formula  space group  system  theory  remark  result
Ni adatom on Ni/Si-terminated δ-Ni2Si(101)  -  without reconstruction, thermodynamically most stable termination  DFT (PBEsol)  not checked against measurements; uses lower magnetic states in which it wasn't relaxed  E_f,eff (300 °C, stoichiometric bulk reference) 0.64 eV
amorphous indium zinc oxide (In:Zn = 2:1 in atomic ratio) with interstitial hydrogen  -  site mean  HSE06 + transition-state theory with r2SCAN prefactors  a learned potential made the glass; not checked against measurements; leaves out hops that are too fast for the theory, which lowers the mean  log10(k/s⁻¹) for the lowest-barrier proton transfer between O atoms at 400 °C, q = +1 8.1
reaction Ru(cymene)(chd)* → Ru(chd)* + cymene* on Ru(0001) precovered with 3.8 NH per nm²  -  1.59 nm² cell, chd: 1,3-cyclohexadiene, cymene: p-cymene  optB88-vdW//rev-vdW-DF2  the same calculation in rev-vdW-DF2 missed its lab check on clean surfaces' barriers; any barrier to entering the layer is left out; DFT didn't follow the whole path; the saddle is mainly another motion than the bond's breaking  apparent activation barrier, referenced to the gas-phase reactant -0.05 eV
α-cristobalite SiO2(101) slab bearing 4.9 single silanols (≡Si-OH) per square nanometer of surface  -  band of the bend of OH bonded to Si (mixed with the motion of the slab's own bonds; one mode per cell) at the reacting site before the step O-HfCl3* + H → O-HfCl2* + HCl (earlier: HfCl4 binds at O-H and loses Cl as HCl), 1.6 nm² per periodic cell  DFT (PBEsol)  not checked against measurements; less sure, as it couples to atoms that were held; rough, from few k-points  in-plane IR intensity per cell (x + y) 370 km/mol
Ta(CH3O)(CH3)2Cl2···CH3OH precursor complex on the gas-phase protolysis pathway to Ta(CH3O)2(CH3)Cl2 + CH4  -  multiplicity: singlet  r2SCAN-D4//ωB97X-D3(BJ)  not checked against measurements  enthalpy at 298 K with respect to the infinitely separated reactants -29.9 kJ/mol
amorphous In-Ga-Zn oxide (In:Ga:Zn = 1:3:2)  -  O atom (bonded to 1 Ga and 2 Zn; 3.21 Å from the defect) at an O vacancy (charge +2; the missing O was bonded to 3 Ga; nearest metals Ga at 1.9 Å, Ga at 2.1 Å, Ga at 2.4 Å, Ga at 3.3 Å and Ga at 3.3 Å)  LAK on r2SCAN geometries  such values missed their lab check; a learned potential made the glass; includes a lasting rearrangement of the glass  ¹⁷O QCC (C_Q) 4.49 MHz
bare MgO(100)  -  band of the Mg-N stretch of N bonded to two C and Mg (mixed with the skeletal bend at N bonded to two C and Mg; motion of the slab's own bonds; one mode per cell) at the reacting site after the step SiMe3(NMe2) → SiMe3* + NMe2*, 1.4 nm² cell  r2SCAN+rVV10  not checked against measurements; the product may have lower forms; less sure, as it couples to atoms that were held  per-cell infrared absorption intensity for light polarized normal to the surface 39 km/mol
TaC  Fm-3m  Fe on Ta's site  DFT (r2SCAN)  not checked against measurements  defect formation energy of dissolved Fe, chemical potentials fixed by bulk Fe and bulk Ta 2.81 eV
HfZrO4 (HZO)  Pc  oxygen-site carbon complexed with hafnium-site magnesium (C_{O}–Mg_{Hf}), polar o-phase, (001) planes stacked Hf/Zr/Hf/Zr, q = -2, O site with 2 × d(Hf–O) of 2.04–2.14 Å and 1 × d(Zr–O) of 2.17 Å  DFT (r2SCAN)  -  Q_O (Bader, single atom at r = 1.4 Å from the defect centre) -1.22 e; Q_O (Bader, single atom at r = 2.3 Å from the defect centre) -1.38 e; Q_O (Bader, single atom at r = 2.4 Å from the defect centre) -1.32 e; Q_Zr (Bader, single atom at r = 2.6 Å from the defect centre) 2.46 e; Q_O (Bader, single atom at r = 2.7 Å from the defect centre) -1.37 e; Q_O (Bader, single atom at r = 2.9 Å from the defect centre) -1.33 e
V2AlC  P63/mmc  Sn migration by the vacancy mechanism, on Al's site, paired with a vacancy of Al  optB86b-vdW on r2SCAN geometries  the same calculation in r2SCAN missed its lab check; diffusion in real samples may be far faster  diffusion activation energy at the equilibrium vacancy concentration, bulk Al reference 3.30 eV
β-silicon carbide  -  carbon-site boron complexed with silicon-site boron (B_{C}–B_{Si}), 3C polytype, charge -1, spin 1/2, about C3v symmetry, nucleus: B with 3 C at 1.70 Å, part of the defect, 2.06 Å from the atom with the most spin  DD-PBE0 on HSE06 geometries  -  isotropic ¹¹B hyperfine coupling constant 11.0 MHz; dipolar hyperfine coupling T of ¹¹B (A∥ = a_iso + 2T) 17.0 MHz; ¹¹B quadrupolar coupling constant C_Q 1.85 MHz; Voronoi spin population of the atom 0.213 electrons
one palladium atom incorporated on the nickel sublattice of NiSi2 at 3.8 Å below the silicon-terminated (111) face  -  -  r2SCAN+rVV10 on rescaled rev-vdW-DF2 geometries  the same calculation in rev-vdW-DF2 missed its lab check on pure metals  substitution energy of Pd for Ni relative to solid Pd and ferromagnetic bulk Ni 0.84 eV
Mo on Si's site near the interface of amorphous SiO2 on monolayer MoS2  -  6.9 Å into the amorphous SiO2 from interface 2, at a site bonded to 4 O  HSE06+D3(BJ)  one site in one model  total spin moment in charge state -1 1 μB; Mo–O bond length, the shortest bond of the Mo atom, in charge state -1 1.672 Å; intrinsic atomic orbital (IAO) partial charge of Mo in charge state -1 1.35 e; Hirshfeld spin population of the most spin-polarized atom, Mo, charge state -1 0.85 μB
TiSi (titanium monosilicide)  Pnma  helium interstitial defect (He_{i}), most stable position, He coordination: 4 Ti + 2 Si  DFT (r2SCAN)  rough, from a coarse k-mesh  defect relaxation volume 6.2 Å³
amorphous indium-gallium oxide (1:5 In:Ga)  -  O atom (bonded to 3 Ga at 1.85 to 1.87 Å), quenched, defect-free, sample ID 4  DFT (r2SCAN)  such values missed their lab check; a learned potential made the glass  ¹⁷O QCC (C_Q) 4.98 MHz; quadrupole asymmetry parameter η 0.22
reaction Mo(N(CH3)2)4* → Mo(CH3NCH2)(N(CH3)2)3* + H* on Mo(321) precovered with 3.0 N(CH3)2 per nm²  -  slab cell with a surface area of 1.67 nm²  rev-vdW-DF2  this method missed its lab check on clean surfaces' barriers  forward activation barrier from the adsorbed reactant 0.47 eV; apparent activation barrier, referenced to the gas-phase reactant -1.55 eV; change in transition-state energy from the clean surface, with both energies relative to the gas 2.28 eV
(2×1) Si0.5Ge0.5(100) with one hydrogen atom chemisorbed on each atom of the surface dimers  -  etch step (*Si)2Si(OH)2 + H2O(g) + H2O(g) → (*Si)Si(OH)3 + *SiH + H2O(g) (H2O breaking the Si-Si back bond, with a second H2O as the proton's relay; once the site has reacted with 1 H2O), initial d(Si–O) = 1.64 and 1.65 Å, d(Si–Si) = 2.36 and 2.36 Å at the reacting Si, 2.36 Å bond cleaved, 1.22 nm² supercell  transition-state theory on HSE06-D3(BJ)//r2SCAN+rVV10 with a ωB97M-V cluster correction  r2SCAN+rVV10 missed its lab check on barriers; one random arrangement of the alloy  log base 10 of the per-second reaction rate constant of the adsorbed species at 25 °C -13.4; log base 10 of the per-second reaction rate constant of the adsorbed species at 250 °C -2.9; log base 10 of the per-second reaction rate constant of the adsorbed species at 600 °C 2.5
H interstitial near the amorphous HfO2/amorphous Al2O3 interface  -  host a-Al2O3, depth from interface 1: 1.9 Å, bonded neighbors: 1 O at q = +1, 2 Al at q = -1  hybrid DFT (HSE06)  one site in one model  total spin moment in charge state -1 0.00 μB; H–Al bond length, the shortest bond of the H atom, in charge state -1 1.621 Å; intrinsic atomic orbital (IAO) partial charge of H in charge state -1 -0.23 e
amorphous gallium-zinc oxide (1:1 Ga:Zn)  -  O atom (neighbours Ga at 1.92 Å (which has 4 O), Ga at 1.92 Å (4 O), Zn at 2.04 Å (5 O), Zn at 2.08 Å (4 O)), quenched, defect-free, sample ID 3  HSE06 ΔSCF on r2SCAN geometries  not checked against measurements; a learned potential made the glass  oxygen 1s core-level binding energy minus its mean value in the film without defects 0.40 eV
SiO2 film on (1-100)-oriented 4H-SiC  -  Si atom (bonded to 3 C at 1.87 to 1.99 Å; 1.9 Å from the defect's centre; 1.8 Å into the 4H-SiC from the interface) at a C vacancy (charge 0; 3.7 Å into the 4H-SiC from the interface) in a stack  r2SCAN ΔSCF on HSE06 geometries  atoms' shifts narrowly missed their lab check; one small model of the interface; the frozen core made Si's shifts 12% too large in test molecules  Si 2p core-level shift relative to the mean binding energy inside defect-free 4H-SiC -0.56 eV
rutile tin dioxide  -  tin-site cadmium (Cd_{Sn}), lowest-energy configuration for each charge state  hybrid DFT (HSE06)  the supercell may bias an open shell's anisotropy; not checked against measurements  linear strain dependence of the formation energy under in-plane biaxial tension on (001), defect charge -1, Fermi level pinned at the valence band edge -105 meV/%; dE^f/dε under [100] uniaxial tension, charge state -1, E_F = E_V -22 meV/%
gaseous ZnEt2  -  name: diethylzinc (DEZ)  binary-encounter-Bethe (BEB) theory on G0W0 levels//ωB97X-D3(BJ)  not checked against measurements  electron impact energy at maximum σ_ion 76 eV
Ni at the Σ9 (114)[1-10] symmetric tilt grain boundary in bcc W  -  solute coverage 1.17 atoms/nm²  DFT (PBEsol)  the same calculation in r2SCAN missed its lab check  minimum segregation energy over all sites, relative to the most stable bulk W site (negative if bound) -1.62 eV
H-terminated Ge(100)-(2×1) (one H per dimer atom)  -  band of the N-C stretch of CH3 bonded to N (mixed with the N-C stretch of CH2 bonded to C and N; C-C stretch of CH3 bonded to C; the higher in wavenumber of 2 such; 2 modes per cell) at the reacting site after the step Ge-H* + Hf(NEtMe)4 → Ge-Hf(NEtMe)3* + HNEtMe, 1.3 nm² per periodic cell  r2SCAN+rVV10  the product may have lower forms  position of the band's lowest-lying mode in the harmonic approximation 1143 cm⁻¹; position of the band's highest-lying mode in the harmonic approximation 1150 cm⁻¹
6-atom Bi nanocluster on adsorbate-free beta-Si3N4(0001)  -  most stable structure located, not reacted with the substrate  rev-vdW-DF2  the same calculation in r2SCAN+rVV10 missed its lab check; a larger cell may hold a lower, longer shape; the surface is metastable, as it has a lower form  −E_form per atom of the adsorbed cluster, relative to isolated adatoms (positive = stable) 0.75 eV; energy to remove one atom from the cluster as an isolated adatom 1.40 eV; binding energy per atom relative to free atoms (positive = bound) 3.80 eV; reaction energy for dissociation into adsorbed fragments of 4 and 2 atoms 0.36 eV; reaction energy for dissociation into adsorbed fragments of 3 and 3 atoms 0.25 eV
the gas-phase protolysis SiH2I2 + CH3SH → SiHI2SCH3 + H2  -  -  PBE0-D3(BJ)//ωB97X-D3(BJ)  -  reaction enthalpy ΔH_r (298 K) -58.8 kJ/mol
amorphous indium-gallium oxide (1:1 In:Ga)  -  O atom (bonded to 3 In; 2.70 Å from the defect) at an O vacancy with one H 3.7 Å away (charge -1; as H on metal; the missing O was bonded to 1 In and 2 Ga; the metals nearest to the vacant site are In at 1.5 Å, In at 2.0 Å, In at 2.4 Å, In at 3.3 Å and Ga at 3.3 Å)  HSE06 on r2SCAN geometries  such values missed their lab check; a learned potential made the glass; it may ionize in a larger cell; metals trap two of the electrons, and in HSE06 such forms are almost never as stable as charge +1  ¹⁷O QCC (C_Q) 5.15 MHz
amorphous In-Zn oxide (In:Zn = 1:3)  -  In atom (with a share of the trapped electrons; neighbours O at 2.08, 2.09 and 2.17 Å; nearest metal In at 3.04 Å; 1.5 Å from the defect) at an O vacancy (charge 0; the missing O was bonded to 2 In and 2 Zn; nearest metals In at 1.5 Å, In at 2.0 Å, Zn at 2.5 Å, Zn at 2.9 Å and Zn at 3.0 Å)  HSE06 ΔSCF on r2SCAN geometries  not checked against measurements; a learned potential made the glass; includes a lasting rearrangement of the glass  indium 3d core-level binding energy minus its mean value in the film without defects -0.65 eV
amorphous indium-gallium oxide (3:1 In:Ga)  -  Ga atom (bonded to 5 O; 3.46 Å from the defect) at an O vacancy with one H 3.2 Å away (charge -1; as H on metal; the missing O was bonded to 4 In; the metals nearest to the vacant site are In at 1.8 Å, In at 1.8 Å, In at 2.4 Å, In at 3.8 Å and In at 3.8 Å)  HSE06 on r2SCAN geometries  such values missed their lab check; a learned potential made the glass; metals trap two of the electrons, and in HSE06 such forms are almost never as stable as charge +1  C_Q(⁷¹Ga) 20.7 MHz
gas-phase protolysis Ru(CH2CHCH2)2(cod) + HCl → Ru(CH2CHCH2)(cod)Cl + CH3CHCH2  -  cod: 1,5-cyclooctadiene  PBE0-D3(BJ)//ωB97X-D3(BJ)  the same calculation in ωB97M-V missed its lab check on activation energies  relative enthalpy ΔH of the singlet TS in step 1 of 2 at 298 K (separated reactants as zero) 46.3 kJ/mol
amorphous phase of In-Ga-Zn-O with 3:2:1 cation stoichiometry  -  O atom (bonded to 2 In and 2 Zn; 3.43 Å from the defect) at an O vacancy (charge +2; the missing O was bonded to 1 In, 2 Ga and 1 Zn; nearest metals Zn at 2.4 Å, Ga at 2.5 Å, In at 2.8 Å, Ga at 2.9 Å and Ga at 3.5 Å)  HSE06 on r2SCAN geometries  such values missed their lab check; a learned potential made the glass; the sign means little, as η is near 1  ¹⁷O QCC (C_Q) 3.19 MHz
SiO2 on Si0.75Ge0.25(110) pseudomorphic to Si  -  Si atom (bonded to 3 O at 1.62 to 1.63 Å and 1 Si at 2.55 Å; 1.3 Å from the defect's centre; 5.3 Å into the amorphous SiO2 from the other interface) at an O vacancy (charge 0; 5.5 Å into the amorphous SiO2 from the interface) in a stack  hybrid DFT (HSE06)  one small model of the interface  IAO partial charge on Si in the ground state 1.43 e